Simulation summary

Within rev-vdW-DF2, the band of the rock of CH3 bonded to Al (the lower in wavenumber of 2 such; 2 modes per cell) at the reacting site after the step Hf-O-H* + AlMe3 → Hf-O-AlMe2* + CH4 (earlier: HfCl4 binds at O-H and loses Cl as HCl, then H2O replaces the grafted group's Cl with OH, releasing HCl (three times)) on hydroxylated α-cristobalite SiO2(101) (single silanols, 4.9 OH/nm²) (cell covering 1.6 square nanometres) (remark: not checked against measurements; the product may have lower forms) is found to have an IR band intensity per simulation cell (electric field along the surface normal) of 3.9 km/mol.